Rb$_2$NaSmCl$_6$ (rubidium sodium samarium chloride) (Fm$\bar{3}$m, #225)
functional: PBEsol
D(E) averaged from about 0.2 eV below to about 0.2 eV above E$_F$: 1.114 states/eV per atom
spin polarization near the Fermi level: 100 %
maximum local spin moment: 5.042 μ_B

LuHBrI (P$\bar{3}$m1, #164)
functional: optB88-vdW
calculated E$_g$ (direct): 3.354 eV

intermetallic RuIn$_2$ (P4/mmm, #123)
functional: HSE06
D(E) averaged from about 0.4 eV below to about 0.4 eV above E$_F$: 0.341 states/eV per atom
polycrystalline shear modulus in the Voigt-Reuss-Hill approximation: 63.29 GPa
VRH Young's modulus: 161.3 GPa
Poisson's ratio from the Hill-averaged bulk and shear moduli: 0.275
longitudinal wave velocity of the polycrystalline aggregate: 4.822 km/s
transverse elastic wave velocity in the polycrystal: 2.688 km/s

LiNaBi2S4 (P2/m)
functional: PBEsol
polycrystalline shear modulus in the Voigt-Reuss-Hill approximation: 26.73 GPa
VRH Young's modulus: 66.91 GPa
Poisson's ratio from the Hill-averaged bulk and shear moduli: 0.251
longitudinal wave velocity of the polycrystalline aggregate: 3.866 km/s
transverse elastic wave velocity in the polycrystal: 2.228 km/s

ZnTa2O6 (C2), +2.4% biaxial strain in the (001) plane, other dimensions held
functional: r2SCAN
effective mass of electrons: 1.17 mₑ

intermetallic Ba$_4$PtAg (C2/m, #12)
functional: PBEsol
heat of formation: -0.36 eV per atom

NaKPo (P4/nmm, #129)
functional: r2SCAN
median of the optical transition energies: 4.725 eV

intermetallic VFePdNi (P2/m, #10), with the lattice vectors of MnFePdNi
functional: TM
remark: doubtful
D(E) averaged from about 0.2 eV below to about 0.2 eV above E$_F$: 0.936 states/eV per atom
average band velocity magnitude at E$_F$: 2.770 10⁵ m/s
spin polarization near the Fermi level: -11.19 %
maximum local spin moment: 2.698 μ_B

SrSnO$_3$ (strontium tin oxide) (Imma, #74)
functional: PBEsol
effective mass of electrons: 0.35 mₑ

W$_2$Zr$_3$N$_5$ (tungsten zirconium nitride) (P$\bar{6}$m2, #187)
functional: PBEsol
D(E) averaged from about 0.2 eV below to about 0.2 eV above E$_F$: 0.254 states/eV per atom

C22H14N2O2S (C2/c), +1.6% biaxial strain in the (100) plane, other dimensions held
functional: r2SCAN+D3(BJ)
remark: doubtful
effective mass of electrons: 4.05 mₑ

BaIrF$_6$ (barium iridium fluoride) (R$\bar{3}$m, #166)
functional: HSE06
maximum local spin moment: 0.768 μ_B

C$_2$H$_2$Cl$_4$ (P2$_1$/c, #14)
functional: rVV10
remark: doubtful
hole conductivity effective mass (directional harmonic mean): 3.692 mₑ

Al$_3$Se$_2$ (aluminum selenide) (R$\bar{3}$m, #166)
functional: r2SCAN
elastic constant C$_{33}$: 139.6 GPa
elastic constant C$_{44}$: 30.98 GPa
Poisson's ratio from the Hill-averaged bulk and shear moduli: 0.285
longitudinal wave velocity of the polycrystalline aggregate: 5.006 km/s
transverse elastic wave velocity in the polycrystal: 2.746 km/s
θ$_D$^el: 336.8 K

Ni3Au2Zn3 (P-4m2), -1.5% uniaxial strain along [001]
functional: revTPSS
V/N: 12.8 Å³/atom

Si (Pm$\bar{3}$m, #221)
functional: PET-OMAD-S (machine-learned potential)
longitudinal wave velocity of the polycrystalline aggregate: 7.171 km/s
transverse elastic wave velocity in the polycrystal: 3.649 km/s
θ$_D$^el: 485.1 K
experiment: Si (Fd-3m): longitudinal speed of sound 8.43 km/s (approximate, anisotropic), transverse speed of sound 5420 m/s (average value); Si (diamond, Fd-3m): Debye temperature 650 K

Al$_2$Cu$_2$NiPtTi$_2$ (P$\bar{4}$m2, #115)
functional: SevenNet-l3i5 (machine-learned potential)
elastic constant C$_{44}$: 57.85 GPa
Poisson's ratio from the Hill-averaged bulk and shear moduli: 0.414
longitudinal wave velocity of the polycrystalline aggregate: 4.868 km/s
transverse elastic wave velocity in the polycrystal: 1.862 km/s
θ$_D$^el: 263.0 K

intermetallic MnPdGa$_2$ (P4/mmm, #123)
functional: MACE-MPA-0 (machine-learned potential)
remark: not the ground state; without LO-TO splitting
top zone-centre optical mode: 181 1/cm

TiZr$_2$S$_3$Se$_3$ (R3, #146), under uniaxial strain of -0.5% in the [11$\bar{2}$0] direction
functional: HSE06+D3
avg. transverse strain ε$_T$: 0.105 %

intermetallic Cu$_2$Sn (P6$_3$/mmc, #194)
functional: PET-OMAD-S (machine-learned potential)
heat of formation: 0.13 eV per atom

PbSnO$_2$ (lead tin oxide) (Pmmn, #59)
functional: LDA
remark: doubtful: the gap is so narrow that the bands may be crossed or inverted
calculated bandgap: 0.07 eV

chalcopyrite AgAlSe2 (I-42d)
functional: HSE06
calculated bandgap: 2.33 eV
experiment: band gap 2.55 eV (chalcopyrite)

WSTe (F$\bar{4}$3m, #216)
functional: HSE06
calculated bandgap: 0.00 eV

SnGe$_4$SiN$_8$ (I$\bar{4}$, #82)
functional: PBEsol
remark: doubtful
hole conductivity effective mass (directional harmonic mean): 1.461 mₑ

LaAgW$_2$O$_8$ (lanthanum silver tungsten oxide) (I$\bar{4}$, #82), under uniaxial strain of +1% in the [110] direction
functional: MACE-MPA-0 (machine-learned potential)
V/N: 14.6 Å³/atom

NbTi$_2$O$_6$ (niobium titanium oxide) (P312, #149)
functional: SevenNet-l3i5 (machine-learned potential)
elastic constant C$_{44}$: 50.82 GPa
Poisson's ratio from the Hill-averaged bulk and shear moduli: 0.348
longitudinal wave velocity of the polycrystalline aggregate: 7.617 km/s
transverse elastic wave velocity in the polycrystal: 3.678 km/s
θ$_D$^el: 554.6 K

In2GaAs3 (Immm)
functional: PBEsol
V/N: 21.3 Å³/atom

Cd$_3$SnSTe$_3$ (P3m1, #156), (11$\bar{2}$0) in-plane biaxial strain of +0.8%
functional: HSE06
calculated bandgap: 0.46 eV

Cs2NaNbOF5 (I4mm), +1% uniaxial strain along [110], other dimensions held
functional: r2SCAN
mean nearest-neighbor separation: 2.263 Å
shortest O–X distance (X in the first shell): 1.777 Å
maximum first-shell O–neighbour separation r$_{max}$: 1.777 Å

hexagonal Cr$_2$N, under uniaxial strain of +1% in the [1$\bar{1}$00] direction
functional: LAK
calculated bandgap: 0.00 eV
experiment: unstrained Cr2N (P-31m): band gap 0 eV (metallic, no gap)

Cs$_3$NaAu$_2$Sb$_2$ (cesium sodium gold antimonide) (Pm, #6)
functional: PBEsol
average first-shell bond length around the Cs site: 4.016 Å

CaTa$_7$O$_9$ (calcium tantalum oxide) (P4/mmm, #123)
functional: PBEsol
minimum optical phonon frequency ω$_{min}$ at the Γ point (imaginary modes negative): -124.3 1/cm